Relaxed structures from a DFT study of the etch step (*Ge)(*GeH)2Ge(OCH3) + HCl(g) → (*Ge)(*GeH)GeCl(OCH3) + *GeH2 (HCl breaking the Ge-Ge chain bond) on Ge(110), with one H on each top Ge atom

They can include metastable forms, forms that only their symmetry keeps from distorting, and reference structures, such as a clean host or a free molecule. Many lattices were held, and may come from another functional. Learned potentials proposed many of the starting structures, and made any amorphous part.

A slab (1 C, 60 Ge, 26 H and 1 O atoms), relaxed in r2SCAN+rVV10 with the first 24 atoms held:
88
Lattice="11.9997 0 0 0 11.3135 0 0 0 25" pbc="T T F"
H 2 0.518 6
H 6 0.518 6
H 10 0.518 6
H 0 3.724 6
H 4 3.724 6
H 8 3.724 6
H 2 6.175 6
H 6 6.175 6
H 10 6.175 6
H 0 9.381 6
H 4 9.381 6
H 8 9.381 6
Ge 2 1.414 7.253
Ge 6 1.414 7.253
Ge 10 1.414 7.253
Ge 0 2.828 7.253
Ge 4 2.828 7.253
Ge 8 2.828 7.253
Ge 2 7.071 7.253
Ge 6 7.071 7.253
Ge 10 7.071 7.253
Ge 0 8.485 7.253
Ge 4 8.485 7.253
Ge 8 8.485 7.253
Ge 2 0 9.239
Ge 10 0 9.238
Ge 3.998 4.245 9.238
Ge 7.999 4.244 9.239
Ge 11.998 4.243 9.238
Ge 1.998 5.658 9.238
Ge 5.998 5.658 9.24
Ge 10 5.658 9.238
Ge 0 9.899 9.241
Ge 3.999 9.897 9.241
Ge 8.002 9.897 9.241
Ge 6 11.308 9.228
Ge 2.002 1.414 11.237
Ge 6.001 1.415 11.214
Ge 10.002 1.412 11.236
Ge 0.001 2.831 11.237
Ge 4.002 2.834 11.238
Ge 8.002 2.831 11.237
Ge 1.999 7.068 11.236
Ge 6.001 7.071 11.239
Ge 10.003 7.068 11.236
Ge 0.001 8.49 11.242
Ge 3.997 8.487 11.243
Ge 8.003 8.486 11.242
Ge 2.004 0.004 13.238
Ge 10.001 0.004 13.237
Ge 0.004 4.24 13.239
Ge 4.007 4.248 13.238
Ge 8.003 4.245 13.235
Ge 2.001 5.659 13.236
Ge 6.005 5.666 13.245
Ge 10.006 5.658 13.235
Ge 0.002 9.902 13.243
Ge 3.998 9.895 13.246
Ge 8.006 9.896 13.243
Ge 6.002 11.299 13.192
Ge 6.007 1.429 15.141
Ge 2.006 1.429 15.22
Ge 10.008 1.428 15.219
Ge 0.007 2.815 15.22
Ge 4 2.822 15.22
Ge 8.015 2.82 15.217
Ge 2.006 7.087 15.212
Ge 6.001 7.096 15.226
Ge 9.996 7.086 15.212
Ge 0.001 8.467 15.216
Ge 4.001 8.481 15.235
Ge 8.001 8.481 15.232
O 6.006 0.203 16.471
H 2.003 0.521 16.475
H 10.002 0.521 16.475
H 0.004 3.721 16.476
H 4.004 3.729 16.469
H 8.007 3.729 16.465
H 1.997 6.174 16.465
H 6.003 6.18 16.476
H 10.006 6.174 16.465
H 0.002 9.37 16.475
H 3.983 9.384 16.49
H 8.024 9.382 16.487
C 6.172 0.668 17.8
H 7.159 1.13 17.949
H 5.401 1.399 18.081
H 6.09 11.119 18.466

A slab (1 C, 1 Cl, 60 Ge, 27 H and 1 O atoms), relaxed in r2SCAN+rVV10 with the first 24 atoms held:
90
Lattice="11.9997 0 0 0 11.3135 0 0 0 25" pbc="T T F"
H 2 0.518 6
H 6 0.518 6
H 10 0.518 6
H 0 3.724 6
H 4 3.724 6
H 8 3.724 6
H 2 6.175 6
H 6 6.175 6
H 10 6.175 6
H 0 9.381 6
H 4 9.381 6
H 8 9.381 6
Ge 2 1.414 7.253
Ge 6 1.414 7.253
Ge 10 1.414 7.253
Ge 0 2.828 7.253
Ge 4 2.828 7.253
Ge 8 2.828 7.253
Ge 2 7.071 7.253
Ge 6 7.071 7.253
Ge 10 7.071 7.253
Ge 0 8.485 7.253
Ge 4 8.485 7.253
Ge 8 8.485 7.253
Ge 1.999 0.002 9.24
Ge 10 0.001 9.24
Ge 0.001 4.243 9.241
Ge 4 4.244 9.241
Ge 8 4.245 9.239
Ge 2.001 5.658 9.238
Ge 6 5.658 9.24
Ge 10.001 5.657 9.237
Ge 0 9.899 9.241
Ge 3.997 9.897 9.24
Ge 8.002 9.896 9.242
Ge 6 11.306 9.225
Ge 2 1.413 11.24
Ge 5.999 1.417 11.206
Ge 10.001 1.412 11.241
Ge 0 2.831 11.241
Ge 3.999 2.833 11.242
Ge 8.001 2.832 11.238
Ge 2 7.067 11.239
Ge 5.999 7.071 11.239
Ge 10.002 7.068 11.235
Ge 0.001 8.489 11.243
Ge 3.997 8.489 11.244
Ge 8.003 8.488 11.246
Ge 1.998 0.001 13.239
Ge 10 0.003 13.244
Ge 0 4.241 13.241
Ge 4.002 4.242 13.248
Ge 7.998 4.255 13.232
Ge 1.998 5.657 13.241
Ge 5.996 5.669 13.248
Ge 10.004 5.662 13.237
Ge -0.001 9.895 13.247
Ge 3.997 9.899 13.247
Ge 8 9.901 13.249
Ge 5.998 11.309 13.186
Ge 5.993 1.433 15.139
Ge 1.994 1.421 15.224
Ge 10.012 1.424 15.231
Ge 0.003 2.819 15.225
Ge 3.98 2.821 15.24
Ge 8.015 2.811 15.203
Ge 2.006 7.081 15.219
Ge 6.001 7.098 15.228
Ge 9.991 7.086 15.216
Ge 0 8.46 15.223
Ge 3.998 8.479 15.232
Ge 7.998 8.486 15.237
O 6.012 0.158 16.419
H 1.984 0.516 16.481
H 10.002 0.527 16.493
H 0.005 3.72 16.485
H 3.992 3.724 16.489
H 8.012 3.74 16.452
H 2.01 6.17 16.473
H 6 6.182 16.476
H 9.994 6.168 16.465
H 3.972 9.377 16.488
H 8.024 9.387 16.491
H 11.998 9.368 16.479
C 6.128 0.559 17.775
H 6.846 4.018 17.805
H 7.096 1.037 17.978
H 5.332 1.255 18.069
H 6.05 10.975 18.395
Cl 6.19 4.252 18.889

A slab (1 C, 1 Cl, 60 Ge, 27 H and 1 O atoms), relaxed in r2SCAN+rVV10 with the first 24 atoms held:
90
Lattice="11.9997 0 0 0 11.3135 0 0 0 25" pbc="T T F"
H 2 0.518 6
H 6 0.518 6
H 10 0.518 6
H 0 3.724 6
H 4 3.724 6
H 8 3.724 6
H 2 6.175 6
H 6 6.175 6
H 10 6.175 6
H 0 9.381 6
H 4 9.381 6
H 8 9.381 6
Ge 2 1.414 7.253
Ge 6 1.414 7.253
Ge 10 1.414 7.253
Ge 0 2.828 7.253
Ge 4 2.828 7.253
Ge 8 2.828 7.253
Ge 2 7.071 7.253
Ge 6 7.071 7.253
Ge 10 7.071 7.253
Ge 0 8.485 7.253
Ge 4 8.485 7.253
Ge 8 8.485 7.253
Ge 2 0 9.239
Ge 10 0.002 9.239
Ge -0.001 4.242 9.238
Ge 3.998 4.245 9.239
Ge 7.999 4.244 9.241
Ge 1.998 5.658 9.237
Ge 5.999 5.659 9.24
Ge 10 5.657 9.238
Ge -0.001 9.9 9.24
Ge 3.999 9.897 9.241
Ge 8.004 9.897 9.241
Ge 6.001 11.307 9.226
Ge 1.999 1.413 11.238
Ge 6.002 1.415 11.211
Ge 9.999 1.414 11.239
Ge 4 2.83 11.234
Ge 7.999 2.834 11.241
Ge 11.998 2.832 11.239
Ge 1.997 7.07 11.234
Ge 6 7.072 11.238
Ge 10 7.066 11.238
Ge 3.998 8.488 11.245
Ge 8.002 8.489 11.244
Ge 11.997 8.49 11.242
Ge 2.001 -0.001 13.236
Ge 9.998 0.007 13.242
Ge 7.995 4.243 13.245
Ge 11.997 4.24 13.239
Ge 4.002 4.254 13.226
Ge 1.994 5.659 13.234
Ge 6.002 5.67 13.246
Ge 9.999 5.657 13.239
Ge 3.998 9.894 13.249
Ge 8.005 9.896 13.247
Ge 11.997 9.9 13.244
Ge 6 11.3 13.188
Ge 6.002 1.423 15.142
Ge 1.986 1.425 15.218
Ge 9.996 1.428 15.226
Ge 3.984 2.809 15.193
Ge 8.005 2.822 15.235
Ge 11.993 2.819 15.224
Ge 2.003 7.081 15.213
Ge 5.997 7.098 15.228
Ge 9.991 7.083 15.217
Ge 3.995 8.479 15.239
Ge 7.998 8.481 15.236
Ge 11.997 8.462 15.217
O 5.977 0.169 16.441
H 3.958 3.743 16.436
H 2.001 0.524 16.478
H 10.001 0.519 16.48
H 7.998 3.731 16.481
H 11.998 3.724 16.48
H 1.996 6.166 16.465
H 6.003 6.179 16.475
H 10.003 6.17 16.469
H 0.002 9.366 16.476
H 3.968 9.377 16.495
H 8.019 9.382 16.492
C 5.856 0.602 17.789
H 5.054 4.018 17.805
H 4.904 1.122 17.966
H 6.674 1.275 18.08
H 5.889 11.028 18.426
Cl 5.74 4.231 18.876

A slab (1 C, 1 Cl, 60 Ge, 27 H and 1 O atoms), relaxed in r2SCAN+rVV10 with the first 24 atoms held:
90
Lattice="11.9997 0 0 0 11.3135 0 0 0 25" pbc="T T F"
H 2 0.518 6
H 6 0.518 6
H 10 0.518 6
H 0 3.724 6
H 4 3.724 6
H 8 3.724 6
H 2 6.175 6
H 6 6.175 6
H 10 6.175 6
H 0 9.381 6
H 4 9.381 6
H 8 9.381 6
Ge 2 1.414 7.253
Ge 6 1.414 7.253
Ge 10 1.414 7.253
Ge 0 2.828 7.253
Ge 4 2.828 7.253
Ge 8 2.828 7.253
Ge 2 7.071 7.253
Ge 6 7.071 7.253
Ge 10 7.071 7.253
Ge 0 8.485 7.253
Ge 4 8.485 7.253
Ge 8 8.485 7.253
Ge 2 0 9.239
Ge 9.999 0.002 9.24
Ge -0.001 4.241 9.239
Ge 3.999 4.245 9.239
Ge 8 4.245 9.24
Ge 1.998 5.658 9.238
Ge 6 5.659 9.24
Ge 10.001 5.657 9.238
Ge -0.001 9.9 9.241
Ge 3.998 9.897 9.241
Ge 8.003 9.896 9.241
Ge 6.001 11.307 9.226
Ge 1.998 1.412 11.239
Ge 6.001 1.415 11.21
Ge 9.997 1.413 11.24
Ge 3.999 2.83 11.235
Ge 7.999 2.834 11.24
Ge 11.997 2.83 11.24
Ge 1.997 7.069 11.235
Ge 6.001 7.072 11.238
Ge 10.001 7.066 11.238
Ge 3.997 8.487 11.244
Ge 8.003 8.487 11.244
Ge 11.998 8.49 11.243
Ge 2 0.001 13.238
Ge 9.998 0.006 13.242
Ge 7.993 4.244 13.243
Ge 11.996 4.239 13.24
Ge 4.001 4.253 13.228
Ge 1.993 5.658 13.234
Ge 6.001 5.672 13.247
Ge 9.998 5.657 13.24
Ge 3.996 9.896 13.246
Ge 8.006 9.895 13.247
Ge 11.997 9.9 13.246
Ge 6.001 11.299 13.185
Ge 6.003 1.421 15.139
Ge 1.989 1.424 15.222
Ge 9.996 1.428 15.226
Ge 3.988 2.809 15.197
Ge 8.004 2.822 15.231
Ge 11.994 2.817 15.224
Ge 2.004 7.083 15.212
Ge 5.998 7.1 15.229
Ge 9.993 7.082 15.219
Ge 3.996 8.483 15.235
Ge 8.001 8.482 15.237
Ge 11.998 8.462 15.219
O 5.983 0.167 16.438
H 3.968 3.743 16.44
H 2.002 0.522 16.481
H 10 0.519 16.48
H 0 3.723 16.48
H 7.994 3.729 16.477
H 1.997 6.169 16.464
H 6.001 6.18 16.475
H 10.002 6.17 16.471
H 0.003 9.366 16.477
H 3.969 9.382 16.491
H 8.023 9.384 16.491
C 5.901 0.606 17.786
H 5.089 4.036 17.84
H 4.963 1.146 17.982
H 6.738 1.263 18.057
H 5.93 11.034 18.426
Cl 5.76 4.236 18.922

A slab (1 C, 1 Cl, 60 Ge, 27 H and 1 O atoms), relaxed in r2SCAN+rVV10 with the first 24 atoms held:
90
Lattice="11.9997 0 0 0 11.3135 0 0 0 25" pbc="T T F"
H 2 0.518 6
H 6 0.518 6
H 10 0.518 6
H 0 3.724 6
H 4 3.724 6
H 8 3.724 6
H 2 6.175 6
H 6 6.175 6
H 10 6.175 6
H 0 9.381 6
H 4 9.381 6
H 8 9.381 6
Ge 2 1.414 7.253
Ge 6 1.414 7.253
Ge 10 1.414 7.253
Ge 0 2.828 7.253
Ge 4 2.828 7.253
Ge 8 2.828 7.253
Ge 2 7.071 7.253
Ge 6 7.071 7.253
Ge 10 7.071 7.253
Ge 0 8.485 7.253
Ge 4 8.485 7.253
Ge 8 8.485 7.253
Ge 2.001 0.001 9.239
Ge 10 0 9.239
Ge 0 4.242 9.239
Ge 3.998 4.245 9.241
Ge 8 4.246 9.238
Ge 1.998 5.658 9.238
Ge 5.998 5.659 9.24
Ge 10.001 5.658 9.237
Ge 0.001 9.9 9.241
Ge 3.998 9.897 9.24
Ge 8.003 9.897 9.242
Ge 6.001 11.307 9.226
Ge 2.002 1.413 11.239
Ge 5.999 1.416 11.21
Ge 10 1.413 11.238
Ge 0 2.829 11.239
Ge 4.001 2.834 11.241
Ge 7.999 2.832 11.234
Ge 1.998 7.067 11.238
Ge 5.998 7.073 11.238
Ge 10.002 7.069 11.235
Ge 0 8.491 11.243
Ge 3.996 8.488 11.243
Ge 8.002 8.488 11.245
Ge 2.003 0.007 13.242
Ge 10.001 0.004 13.241
Ge 0.002 4.239 13.239
Ge 4.006 4.244 13.244
Ge 7.997 4.256 13.226
Ge 2 5.655 13.237
Ge 5.997 5.673 13.247
Ge 10.006 5.66 13.234
Ge 0.003 9.902 13.245
Ge 3.996 9.897 13.247
Ge 8.006 9.896 13.248
Ge 6.001 11.299 13.185
Ge 5.997 1.42 15.139
Ge 2.001 1.43 15.227
Ge 10.008 1.429 15.224
Ge 0.004 2.82 15.227
Ge 3.996 2.82 15.231
Ge 8.01 2.813 15.193
Ge 2.005 7.081 15.215
Ge 6 7.103 15.228
Ge 9.994 7.085 15.212
Ge 0.001 8.464 15.217
Ge 3.996 8.482 15.236
Ge 8.002 8.484 15.238
O 6.018 0.165 16.437
H 8.028 3.743 16.439
H 1.995 0.519 16.48
H 9.983 0.531 16.485
H 0.003 3.729 16.481
H 4.011 3.728 16.478
H 1.996 6.17 16.468
H 5.996 6.185 16.475
H 10.006 6.17 16.463
H 0.001 9.367 16.476
H 3.972 9.382 16.491
H 8.032 9.383 16.495
C 6.205 0.592 17.779
H 6.895 4.042 17.819
H 7.177 1.086 17.917
H 5.418 1.285 18.104
H 6.176 11.019 18.417
Cl 6.215 4.256 18.892

A slab (1 C, 1 Cl, 60 Ge, 27 H and 1 O atoms), relaxed in r2SCAN+rVV10 with the first 24 atoms held:
90
Lattice="11.9997 0 0 0 11.3135 0 0 0 25" pbc="T T F"
H 2 0.518 6
H 6 0.518 6
H 10 0.518 6
H 0 3.724 6
H 4 3.724 6
H 8 3.724 6
H 2 6.175 6
H 6 6.175 6
H 10 6.175 6
H 0 9.381 6
H 4 9.381 6
H 8 9.381 6
Ge 2 1.414 7.253
Ge 6 1.414 7.253
Ge 10 1.414 7.253
Ge 0 2.828 7.253
Ge 4 2.828 7.253
Ge 8 2.828 7.253
Ge 2 7.071 7.253
Ge 6 7.071 7.253
Ge 10 7.071 7.253
Ge 0 8.485 7.253
Ge 4 8.485 7.253
Ge 8 8.485 7.253
Ge 2.002 0.001 9.238
Ge 6.001 0.002 9.247
Ge 9.999 0.001 9.238
Ge 0 4.243 9.237
Ge 4.003 4.243 9.238
Ge 7.997 4.242 9.238
Ge 2 5.656 9.236
Ge 6 5.659 9.241
Ge 10 5.656 9.237
Ge 0.001 9.902 9.238
Ge 4.001 9.9 9.237
Ge 8 9.901 9.236
Ge 2.005 1.415 11.235
Ge 10.001 1.414 11.235
Ge 0.003 2.827 11.232
Ge 4.005 2.835 11.241
Ge 7.999 2.832 11.238
Ge 1.998 7.07 11.232
Ge 6 7.071 11.241
Ge 10.003 7.071 11.231
Ge 0.001 8.491 11.237
Ge 4 8.486 11.231
Ge 8.001 8.486 11.23
Ge 6.001 1.409 11.261
Ge 2.002 0.002 13.234
Ge 10.001 0.003 13.234
Ge 0.002 4.232 13.23
Ge 4.009 4.262 13.228
Ge 7.994 4.264 13.221
Ge 1.994 5.655 13.227
Ge 10.009 5.655 13.225
Ge 0.002 9.9 13.239
Ge 3.987 9.882 13.236
Ge 8.016 9.883 13.235
Ge 6.001 5.695 13.266
Ge 6.002 11.276 13.26
Ge 2.005 1.427 15.214
Ge 10.003 1.43 15.213
Ge 6.008 1.461 15.201
Ge 0.005 2.812 15.214
Ge 3.987 2.837 15.204
Ge 8.025 2.843 15.197
Ge 1.994 7.071 15.207
Ge 10.007 7.07 15.206
Ge 0 8.464 15.212
Ge 3.972 8.478 15.221
Ge 8.029 8.478 15.221
Ge 6.001 7.129 15.261
H 3.977 3.75 16.449
H 8.031 3.763 16.436
H 3.885 9.425 16.434
H 8.116 9.424 16.435
H 2.011 0.527 16.474
H 9.986 0.531 16.474
H 0.003 3.721 16.468
H 1.992 6.164 16.462
H 6 6.2 16.498
H 10.012 6.162 16.46
H 0 9.364 16.472
O 6.018 0.514 16.788
H 5.989 10.312 17.512
C 6.15 1.349 17.946
H 7.135 1.829 17.975
H 5.375 2.123 17.971
Cl 5.989 9.313 18.386
H 6.043 0.715 18.828

A slab (1 C, 1 Cl, 60 Ge, 27 H and 1 O atoms), relaxed in r2SCAN+rVV10 with the first 24 atoms held:
90
Lattice="11.9997 0 0 0 11.3135 0 0 0 25" pbc="T T F"
H 2 0.518 6
H 6 0.518 6
H 10 0.518 6
H 0 3.724 6
H 4 3.724 6
H 8 3.724 6
H 2 6.175 6
H 6 6.175 6
H 10 6.175 6
H 0 9.381 6
H 4 9.381 6
H 8 9.381 6
Ge 2 1.414 7.253
Ge 6 1.414 7.253
Ge 10 1.414 7.253
Ge 0 2.828 7.253
Ge 4 2.828 7.253
Ge 8 2.828 7.253
Ge 2 7.071 7.253
Ge 6 7.071 7.253
Ge 10 7.071 7.253
Ge 0 8.485 7.253
Ge 4 8.485 7.253
Ge 8 8.485 7.253
Ge 6.001 0 9.239
Ge 0 4.244 9.237
Ge 4.002 4.243 9.241
Ge 7.998 4.243 9.239
Ge 2.001 5.657 9.238
Ge 6 5.658 9.24
Ge 9.999 5.657 9.237
Ge 0.002 9.899 9.239
Ge 4.003 9.898 9.24
Ge 8 9.899 9.241
Ge 2.002 11.312 9.233
Ge 10.001 11.312 9.236
Ge 2.003 1.413 11.225
Ge 5.999 1.412 11.241
Ge 10.003 1.413 11.23
Ge 0.004 2.831 11.232
Ge 4.001 2.833 11.244
Ge 8 2.828 11.238
Ge 2.005 7.071 11.235
Ge 6 7.066 11.242
Ge 9.997 7.071 11.233
Ge 0.001 8.484 11.236
Ge 4.003 8.49 11.243
Ge 7.998 8.49 11.244
Ge 1.998 0.004 13.219
Ge 10.006 0 13.224
Ge 8.001 4.245 13.232
Ge 0.007 4.252 13.223
Ge 2.005 5.666 13.238
Ge 5.996 5.657 13.247
Ge 10.005 5.659 13.229
Ge 0.004 9.895 13.234
Ge 3.993 9.896 13.248
Ge 8.006 9.899 13.249
Ge 5.998 11.304 13.242
Ge 3.998 4.235 13.252
Ge 1.981 1.408 15.208
Ge 10.036 1.436 15.193
Ge 6.003 1.476 15.19
Ge 0.018 2.834 15.198
Ge 3.964 2.816 15.248
Ge 8.039 2.827 15.22
Ge 2.003 7.087 15.222
Ge 5.996 7.089 15.223
Ge 10.005 7.079 15.211
Ge 0.002 8.471 15.216
Ge 3.998 8.481 15.237
Ge 8.004 8.463 15.222
H 1.932 0.484 16.44
H 10.07 0.527 16.447
H 0.009 3.728 16.461
H 3.97 3.717 16.496
H 8.041 3.731 16.469
H 1.996 6.173 16.472
H 5.998 6.177 16.475
H 10.011 6.167 16.463
H 3.991 9.391 16.486
H 8.02 9.355 16.485
H 11.994 9.377 16.472
O 5.976 0.373 16.68
H 7.989 0.349 17.235
H 4.722 0.477 17.608
C 7.003 0.539 17.666
H 6.981 1.544 18.102
H 6.813 11.124 18.458
Cl 3.813 0.63 18.596

A slab (1 C, 1 Cl, 60 Ge, 27 H and 1 O atoms), relaxed in r2SCAN+rVV10 with the first 24 atoms held:
90
Lattice="11.9997 0 0 0 11.3135 0 0 0 25" pbc="T T F"
H 2 0.518 6
H 6 0.518 6
H 10 0.518 6
H 0 3.724 6
H 4 3.724 6
H 8 3.724 6
H 2 6.175 6
H 6 6.175 6
H 10 6.175 6
H 0 9.381 6
H 4 9.381 6
H 8 9.381 6
Ge 2 1.414 7.253
Ge 6 1.414 7.253
Ge 10 1.414 7.253
Ge 0 2.828 7.253
Ge 4 2.828 7.253
Ge 8 2.828 7.253
Ge 2 7.071 7.253
Ge 6 7.071 7.253
Ge 10 7.071 7.253
Ge 0 8.485 7.253
Ge 4 8.485 7.253
Ge 8 8.485 7.253
Ge 2.013 0.005 9.233
Ge -0.001 4.237 9.233
Ge 7.991 4.236 9.234
Ge 2.002 5.648 9.23
Ge 5.996 5.659 9.238
Ge 9.997 5.657 9.235
Ge 0.018 9.915 9.223
Ge 4.005 9.9 9.25
Ge 7.99 9.906 9.237
Ge 9.999 11.299 9.225
Ge 6 0.013 9.273
Ge 4.005 4.231 9.251
Ge 9.992 1.385 11.222
Ge 8.007 2.814 11.224
Ge 11.991 2.796 11.205
Ge 2.003 7.063 11.219
Ge 5.986 7.083 11.227
Ge 10.021 7.149 11.172
Ge 0.027 8.525 11.221
Ge 7.984 8.508 11.238
Ge 2.001 1.384 11.253
Ge 5.993 1.394 11.329
Ge 3.997 2.805 11.253
Ge 3.986 8.494 11.258
Ge 11.981 4.255 13.145
Ge 8.109 4.367 13.091
Ge 10.071 5.768 13.143
Ge 4.04 4.216 13.244
Ge 2.006 5.599 13.174
Ge 6.038 5.644 13.193
Ge 9.974 11.31 13.24
Ge 1.989 0.001 13.283
Ge 3.948 9.819 13.334
Ge 7.992 9.87 13.284
Ge 11.989 9.903 13.251
Ge 5.958 11.235 13.345
H 6.768 2.488 14.95
Ge 11.924 2.89 15.135
Ge 8.177 3.086 15.109
Ge 1.886 1.496 15.216
Ge 9.965 1.471 15.179
Ge 1.95 6.95 15.169
Ge 6.024 6.994 15.203
Ge 10.02 7.075 15.199
Ge 0.026 8.441 15.207
Ge 7.997 8.42 15.245
Ge 3.89 2.883 15.301
Ge 3.966 8.277 15.258
Ge 5.45 0.998 15.537
O 4.272 11.131 16.239
H 11.907 3.805 16.384
H 8.143 3.953 16.373
H 1.87 6.027 16.41
H 6.064 6.051 16.431
H 10.045 6.097 16.399
H 1.701 0.65 16.492
H 9.955 0.641 16.479
H 3.876 3.83 16.517
H 0.081 9.327 16.477
H 7.988 9.315 16.506
H 3.905 8.886 16.662
Cl 6.918 0.898 17.195
C 3.964 11.199 17.623
H 3.036 10.642 17.788
H 3.806 0.919 17.96
H 4.761 10.756 18.226

A slab (1 C, 1 Cl, 60 Ge, 27 H and 1 O atoms), relaxed in r2SCAN+rVV10 with the first 24 atoms held:
90
Lattice="11.9997 0 0 0 11.3135 0 0 0 25" pbc="T T F"
H 2 0.518 6
H 6 0.518 6
H 10 0.518 6
H 0 3.724 6
H 4 3.724 6
H 8 3.724 6
H 2 6.175 6
H 6 6.175 6
H 10 6.175 6
H 0 9.381 6
H 4 9.381 6
H 8 9.381 6
Ge 2 1.414 7.253
Ge 6 1.414 7.253
Ge 10 1.414 7.253
Ge 0 2.828 7.253
Ge 4 2.828 7.253
Ge 8 2.828 7.253
Ge 2 7.071 7.253
Ge 6 7.071 7.253
Ge 10 7.071 7.253
Ge 0 8.485 7.253
Ge 4 8.485 7.253
Ge 8 8.485 7.253
Ge 9.987 0.008 9.235
Ge 0.002 4.237 9.232
Ge 4.009 4.236 9.234
Ge 7.995 4.231 9.25
Ge 9.999 5.648 9.23
Ge 2.004 5.656 9.234
Ge 6.004 5.66 9.239
Ge 4.009 9.904 9.237
Ge 7.996 9.903 9.249
Ge 11.981 9.916 9.222
Ge 2 11.3 9.226
Ge 5.999 0.012 9.272
Ge 2.007 1.384 11.223
Ge 0.009 2.797 11.206
Ge 3.991 2.814 11.225
Ge 1.98 7.149 11.171
Ge 6.017 7.083 11.228
Ge 9.997 7.063 11.218
Ge 4.017 8.507 11.24
Ge 11.973 8.524 11.219
Ge 6.004 1.394 11.328
Ge 10 1.385 11.254
Ge 8.002 2.804 11.251
Ge 8.016 8.497 11.257
Ge 0.019 4.255 13.146
Ge 3.893 4.368 13.091
Ge 1.929 5.768 13.142
Ge 7.963 4.212 13.243
Ge 5.966 5.641 13.193
Ge 9.995 5.599 13.174
Ge 0.009 9.9 13.25
Ge 2.025 11.306 13.239
Ge 10.012 0.001 13.284
Ge 8.052 9.818 13.334
Ge 4.009 9.868 13.285
Ge 6.043 11.234 13.343
H 5.232 2.488 14.95
Ge 0.077 2.89 15.137
Ge 3.822 3.085 15.107
Ge 2.035 1.469 15.177
Ge 10.114 1.496 15.217
Ge 10.048 6.95 15.171
Ge 5.979 6.992 15.204
Ge 1.98 7.072 15.199
Ge 4.004 8.415 15.246
Ge 11.974 8.44 15.207
Ge 8.109 2.883 15.3
Ge 8.034 8.277 15.26
Ge 6.549 0.997 15.533
O 7.727 11.128 16.231
H 0.094 3.804 16.387
H 3.854 3.95 16.372
H 10.13 6.026 16.412
H 1.955 6.095 16.4
H 5.939 6.051 16.434
H 2.045 0.64 16.478
H 10.298 0.651 16.493
H 8.122 3.83 16.516
H 4.012 9.311 16.507
H 11.921 9.328 16.476
H 8.093 8.884 16.665
Cl 5.079 0.892 17.189
C 8.037 11.195 17.616
H 8.959 10.629 17.78
H 8.204 0.914 17.953
H 7.236 10.759 18.22

A slab (1 C, 1 Cl, 60 Ge, 27 H and 1 O atoms), relaxed in r2SCAN+rVV10 with the first 24 atoms held:
90
Lattice="11.9997 0 0 0 11.3135 0 0 0 25" pbc="T T F"
H 2 0.518 6
H 6 0.518 6
H 10 0.518 6
H 0 3.724 6
H 4 3.724 6
H 8 3.724 6
H 2 6.175 6
H 6 6.175 6
H 10 6.175 6
H 0 9.381 6
H 4 9.381 6
H 8 9.381 6
Ge 2 1.414 7.253
Ge 6 1.414 7.253
Ge 10 1.414 7.253
Ge 0 2.828 7.253
Ge 4 2.828 7.253
Ge 8 2.828 7.253
Ge 2 7.071 7.253
Ge 6 7.071 7.253
Ge 10 7.071 7.253
Ge 0 8.485 7.253
Ge 4 8.485 7.253
Ge 8 8.485 7.253
Ge 2.013 0.006 9.234
Ge 7.99 4.236 9.235
Ge 11.998 4.237 9.233
Ge 2.001 5.648 9.231
Ge 5.995 5.66 9.238
Ge 9.996 5.656 9.234
Ge 0.018 9.916 9.223
Ge 4.005 9.901 9.25
Ge 7.99 9.906 9.237
Ge 9.999 11.299 9.226
Ge 6.001 0.014 9.274
Ge 4.004 4.231 9.251
Ge 9.992 1.383 11.224
Ge 8.008 2.814 11.226
Ge 11.99 2.795 11.206
Ge 2.004 7.064 11.218
Ge 5.985 7.084 11.226
Ge 10.021 7.15 11.17
Ge 0.028 8.525 11.22
Ge 7.985 8.509 11.24
Ge 2 1.384 11.253
Ge 5.993 1.395 11.331
Ge 3.996 2.805 11.253
Ge 3.986 8.496 11.258
Ge 11.983 4.255 13.145
Ge 8.111 4.37 13.091
Ge 10.074 5.77 13.14
Ge 4.04 4.214 13.243
Ge 2.007 5.599 13.173
Ge 6.037 5.642 13.189
Ge 9.974 11.31 13.244
Ge 1.988 0.002 13.283
Ge 3.947 9.819 13.334
Ge 7.992 9.869 13.286
Ge 11.989 9.902 13.251
Ge 5.958 11.233 13.345
H 6.779 2.464 14.922
Ge 11.929 2.892 15.138
Ge 8.176 3.084 15.105
Ge 1.891 1.496 15.217
Ge 9.969 1.475 15.181
Ge 1.951 6.949 15.169
Ge 6.019 6.99 15.199
Ge 10.019 7.075 15.197
Ge 0.026 8.44 15.206
Ge 7.993 8.415 15.245
Ge 3.898 2.879 15.298
Ge 3.964 8.276 15.256
Ge 5.455 0.996 15.536
O 4.279 11.125 16.235
H 11.913 3.808 16.387
H 8.117 3.943 16.373
H 1.871 6.025 16.41
H 6.058 6.046 16.427
H 10.045 6.094 16.395
H 9.957 0.645 16.481
H 1.71 0.651 16.494
H 3.888 3.818 16.52
H 0.082 9.326 16.477
H 7.982 9.309 16.507
H 3.904 8.884 16.66
Cl 6.921 0.908 17.196
C 3.971 11.188 17.62
H 3.067 10.595 17.79
H 3.775 0.903 17.953
H 4.787 10.779 18.223
